* Al2SeS [No. 187], ε_biax = +1.5% in the (0001) plane: PBE+D3(BJ) lowest optical phonon at the zone centre (negative if imaginary) 26.51 cm⁻¹, mean electronic relative permittivity 6.321